DFT results

the reaction Al(CH3CH(CH2)CH3)(Cp)* → Al(CH3CH(CH2)CH3)* + (Cp)* on Al-terminated Al3Ta(110) / rev-vdW-DF2 / TS Al···C distance (bond cleavage) 2.69 Å / ν_imag of the transition state (magnitude, slab frozen) 60 cm^-1 / net Bader charge on the adsorbate in the activated complex -0.36 e / ZPVE correction to the forward barrier height -0.02 eV
the reaction Al(C2H5)3* → Al(C2H5)2* + C2H5* on Al/Sc-terminated Al3Sc(111) precovered with 10.3 Sc per nm², 1.16 nm² cell / rev-vdW-DF2 (remark: the saddle has no imaginary mode on a rigid slab; the surface itself rearranges; the program warned about an electronic state) / TS Al···C distance (bond cleavage) 3.51 Å / ZPVE correction to the forward barrier height -0.04 eV
Al(CH3CH(CH2)CH3)2(ad) → Al(CH3CH(CH2)CH3)(ad) + CH3CH(CH2)CH3(ad) on RhAl(110) (Al/Rh-terminated) / rev-vdW-DF2 / TS Al···C distance (bond cleavage) 2.69 Å / ν_imag of the transition state (magnitude, slab frozen) 117 cm^-1 / net Bader charge on the adsorbate in the activated complex 0.40 e / ZPVE correction to the forward barrier height 0.00 eV
reaction Al(CH3CH(CH2)CH3)3* → Al(CH3CH(CH2)CH3)2* + CH3CH(CH2)CH3* on Al/Ni-terminated NiAl(110) precovered with 3.0 (Cp) per nm², lateral cell area: 1.64 nm² / rev-vdW-DF2 (remark: the barrier may be too high, as the path starts above the reactants' lowest state; the saddle has no imaginary mode on a rigid slab) / TS Al···C distance (bond cleavage) 2.10 Å / net Bader charge on the adsorbate in the activated complex -0.11 e / ZPVE correction to the forward barrier height 0.02 eV
AlH(CH3)2Cl* dissociation into AlH(CH3)Cl* and CH3* on the Al-terminated θ-CuAl2(001) surface / rev-vdW-DF2 / TS Al···C distance (bond cleavage) 2.78 Å / ν_imag of the transition state (magnitude, slab frozen) 75 cm^-1 / net Bader charge on the adsorbate in the activated complex -1.36 e / ZPVE correction to the forward barrier height 0.00 eV
the reaction Al(CH2CHCH2)(N(CH3)2)* → Al(N(CH3)2)* + CH2CHCH2* on Al/Ir-terminated IrAl(110) / rev-vdW-DF2 / TS Al···C distance (bond cleavage) 3.01 Å / ν_imag of the transition state (magnitude, slab frozen) 59 cm^-1 / net Bader charge on the adsorbate in the activated complex 0.55 e / ZPVE correction to the forward barrier height -0.04 eV
the reaction Al(acac)(CH3)* → Al(acac)* + CH3* on Rh(111), acac: acetylacetonate / rev-vdW-DF2 / TS Al···C distance (bond cleavage) 2.92 Å / ν_imag of the transition state (magnitude, slab frozen) 115 cm^-1 / net Bader charge on the adsorbate in the activated complex 0.62 e / ZPVE correction to the forward barrier height -0.03 eV
surface reaction Al(C2H5)I(a) → AlI(a) + C2H5(a) over Al-terminated TiAl(110) (γ phase) / rev-vdW-DF2 / TS Al···C distance (bond cleavage) 2.64 Å / ν_imag of the transition state (magnitude, slab frozen) 48 cm^-1 / net Bader charge on the adsorbate in the activated complex -0.99 e / ZPVE correction to the forward barrier height -0.02 eV
reaction Al(N(CH3)2)(CH3)* → Al(N(CH3)2)* + CH3* on Mo(321) / rev-vdW-DF2 / TS Al···C distance (bond cleavage) 2.83 Å / ν_imag of the transition state (magnitude, slab frozen) 98 cm^-1 / net Bader charge on the adsorbate in the activated complex -0.07 e / ZPVE correction to the forward barrier height -0.02 eV
the reaction Al(CH3)2Cl* → Al(CH3)Cl* + CH3* on Cu(111) / rev-vdW-DF2 / TS Al···C distance (bond cleavage) 3.21 Å / ν_imag of the transition state (magnitude, slab frozen) 28 cm^-1 / net Bader charge on the adsorbate in the activated complex 0.16 e / ZPVE correction to the forward barrier height -0.03 eV
the reaction Al(EtCp)(CH3)* → Al(EtCp)* + CH3* on Al-terminated RuAl(100) / rev-vdW-DF2 / TS Al···C distance (bond cleavage) 3.69 Å / ν_imag of the transition state (magnitude, slab frozen) 228 cm^-1 / net Bader charge on the adsorbate in the activated complex -1.34 e / ZPVE correction to the forward barrier height -0.07 eV
scission of surface-bound Al(CH2CHCH2)(CH3)2 into surface-bound Al(CH2CHCH2)(CH3) and CH3 on the Al/Co termination of CoAl(110) / rev-vdW-DF2 (remark: the path may not begin at the reactant's pose) / TS Al···C distance (bond cleavage) 2.36 Å / ν_imag of the transition state (magnitude, slab frozen) 166 cm^-1 / net Bader charge on the adsorbate in the activated complex -0.24 e / ZPVE correction to the forward barrier height -0.03 eV
reaction between adsorbed Al(CH3CH(CH2)CH3)3F and adsorbed TiF3 that yields adsorbed Al(CH3CH(CH2)CH3)2F and adsorbed Ti(CH3CH(CH2)CH3)F3 on the Al-terminated (110) surface of Al3Ti / rev-vdW-DF2 (remark: the barrier may be too low, as DFT didn't follow the whole path) / TS Al···C distance (bond cleavage) 2.32 Å / carbon-titanium distance in the activated complex (bond being formed) 2.37 Å / ν_imag of the transition state (magnitude, slab frozen) 340 cm^-1 / net Bader charge on the adsorbate in the activated complex -2.03 e / ZPVE correction to the forward barrier height 0.01 eV
the reaction Al(Me-amd)(CH3)2* → Al(Me-amd)(CH3)* + CH3* on Ni(111), Me-amd: N,N'-dimethylacetamidinate / rev-vdW-DF2 / TS Al···C distance (bond cleavage) 2.48 Å / ν_imag of the transition state (magnitude, slab frozen) 72 cm^-1 / net Bader charge on the adsorbate in the activated complex 0.39 e / ZPVE correction to the forward barrier height -0.03 eV
Al(CH3)3(ads) → Al(CH3)2(ads) + CH3(ads) on Al-covered Ru(0001), initial Al coverage 13.8 atoms nm⁻², lateral cell area: 1.02 nm² / rev-vdW-DF2 (remark: the surface itself rearranges) / TS Al···C distance (bond cleavage) 3.21 Å / ν_imag of the transition state (magnitude, slab frozen) 31 cm^-1 / net Bader charge on the adsorbate in the activated complex -0.72 e / ZPVE correction to the forward barrier height -0.01 eV